Simulation summary

According to DFT (r2SCAN), KAg2CuSe2 [C2/m] has a mean Bader basin volume (K) of 21.6 Å³, a mean Bader basin volume (Ag) of 19.1 Å³, a mean Bader basin volume (Cu) of 15.2 Å³ and a mean Bader basin volume (Se) of 30.6 Å³.

According to DFT (r2SCAN), CsCl-type HoMg has a mean Bader basin volume (Ho) of 26.3 Å³ and a mean Bader basin volume (Mg) of 27.5 Å³.

At the DFT (r2SCAN) level, Hg2VO3(AsO4) [Cm] shows a mean Bader basin volume (Hg) of 19.0 Å³, a mean Bader basin volume (V) of 7.5 Å³, a mean Bader basin volume (As) of 7.7 Å³ and a mean Bader basin volume (O) of 15.2 Å³.

According to r2SCAN+U, MnVO(PO4) [P-1] has a mean Bader basin volume (Mn) of 12.9 Å³, a mean Bader basin volume (V) of 8.1 Å³, a mean Bader basin volume (P) of 2.8 Å³ and a mean Bader basin volume (O) of 13.7 Å³.

According to DFT (r2SCAN), Sr2Zn2O2TeS [P3m1] has a mean Bader basin volume (Sr) of 18.6 Å³, a mean Bader basin volume (Zn) of 14.1 Å³, a mean Bader basin volume (O) of 18.2 Å³, a mean Bader basin volume (Te) of 38.7 Å³ and a mean Bader basin volume (S) of 29.8 Å³.

According to DFT (r2SCAN), Tb8CoGa3 [P6_3mc] has a mean Bader basin volume (Tb) of 21.2 Å³, a mean Bader basin volume (Co) of 29.0 Å³ and a mean Bader basin volume (Ga) of 34.2 Å³.

According to DFT (r2SCAN), Ca2Cu2In [C2/c] has a mean Bader basin volume (Ca) of 15.1 Å³, a mean Bader basin volume (Cu) of 23.8 Å³ and a mean Bader basin volume (In) of 33.5 Å³.

According to r2SCAN+U, LiMn2Cr3O8 [R3m] has a mean Bader basin volume (Li) of 3.2 Å³, a mean Bader basin volume (Mn) of 9.3 Å³, a mean Bader basin volume (Cr) of 7.7 Å³ and a mean Bader basin volume (O) of 12.5 Å³.